Computed values

Within r2SCAN, Ni₂MnGa (I4/mmm) is found to have a total magnetic moment per atom of 1.18 μB per atom. Experiment gives Ni2MnGa (Fm-3m) a saturation moment per atom of 1.04 μB.

CrCl2 (Pnnm) was studied in r2SCAN, where its total magnetic moment per atom equals 0.00 μB per atom.

Within r2SCAN, ScTc2Si (Cmcm) is found to have a formation energy per atom of -0.52 eV per atom.

Within G0W0 with the Bethe-Salpeter equation (from r²SCAN), Ba₃Hf₂SnO₉ (P3̄m1) (remark: estimated for the indirect exciton, with the direct one at 6.05 eV) is found to have a calculated optical bandgap at the G0W0/BSE level of 5.84 eV.

Within r2SCAN, ruthenium monophosphide (RuP) (P2₁3) (treated as non-magnetic) is found to have an atomic volume of 13.0 Å^3/atom.

Within r²SCAN+rVV10, CsMnN2 (Fd-3m) is found to have an atomic volume of 16.2 Å^3/atom.

Within r²SCAN+rVV10, CsSc(SH)₄ (C2/m) is found to have a formation energy per atom of -0.89 eV per atom.

Rb₂CaSi₄ (P2₁/m) was studied in HSE06, where its calculated band-gap energy equals 1.90 eV.

Sc(SO₄)Cl (Pnma) was studied in r²SCAN+rVV10, where its calculated band-gap energy equals 4.61 eV.

Within r²SCAN+rVV10, AlS (R3m) is found to have a theoretical density of 2.25 g/cm3, an energy above the lowest-energy combination of other phases of 39 meV/atom and a cohesive energy per atom of 4.42 eV per atom.

UIrPtAlSi (P4/nmm) was studied in r2SCAN, where its energy of the lowest non-ferromagnetic order relative to the ferromagnetic state equals -36 meV per magnetic atom.

Within r2SCAN, ThPtSn (F4̄3m) is found to have a total magnetic moment per atom of 0.00 μB per atom.

Within PBE, LuIr7 (Fm-3m) is found to have an elastic shear modulus of 174.8 GPa and an E of 435 GPa.

Within r2SCAN, Ca₂AlSbO₆ (R3̄) is found to have a theoretical density of 4.88 g/cm3, an energy above the lowest-energy combination of other phases of 13 meV/atom and a cohesive energy per atom of 5.52 eV per atom.

Within PBE, α-silver antimony sulfide (C2/c) is found to have a total magnetic moment per atom of 0.00 μB per atom.

Within HSE06, Rb₅Sc₃Mo₂S₁₀ (C2/m) is found to have a calculated E_g (direct) of 1.84 eV.

LiZn₄As₃ (R3̄m) was studied in r2SCAN, where its atomic volume equals 19.0 Å^3/atom.

Within r2SCAN, Ba₂FeRuO₆ (Fm3̄m) is found to have a formation energy per atom of -2.20 eV per atom.

Mn₆FeIr₃ (Cmmm) was studied in r2SCAN (remark: the magnetic order is undecided), where its site magnetic moment (max.) equals 3.62 μB, its μ_0M_s equals 0.00 T, its magnitude of the spin polarization at the Fermi level equals 0.0 % and its energy of the lowest non-ferromagnetic order relative to the ferromagnetic state equals -232 meV per magnetic atom.

Within r²SCAN+rVV10, Y(OH)₂Cl (P2₁/m) is found to have a theoretical density of 3.76 g/cm3, an energy above the lowest-energy combination of other phases of -57 meV/atom and a cohesive energy per atom of 5.03 eV per atom.

Within r2SCAN, ThCr2Si2-type LuIr2Si2 (I4/mmm) is found to have an atomic volume of 16.0 Å^3/atom.

LiBi2CuS4 (Cmcm) was studied in r²SCAN+rVV10, where its theoretical density equals 5.82 g/cm3 and its cohesive energy per atom equals 3.43 eV per atom.

Ni2VS4 (C2/m) was studied in r2SCAN, where its atomic volume equals 15.4 Å^3/atom.

Within G0W0 with the Bethe-Salpeter equation (from r²SCAN), Sr4Ti3O10 (I4/mmm) is found to have a lowest direct exciton energy (G0W0+BSE) of 3.80 eV and a binding energy E_b of the lowest singlet exciton (G₀W₀ bands) of 0.30 eV.